First-principles data

rev-vdW-DF2 predicts that atomic F on the Si-terminated (112) surface of tetragonal WSi2 (least tightly bound of 4 adsorbed F per cell (4.8 per nm²), on its energetically most favorable site, with the others kept on the surface) has an imaginary vibrational frequency of F in the fixed host (lowest of three modes) of 61 cm⁻¹, a middle of three vibrational eigenfrequencies with only the F atom free to move of 124 cm-1 and a wavenumber ν̃ of the highest of three localised fluorine vibrations in a static lattice of 621 cm-1.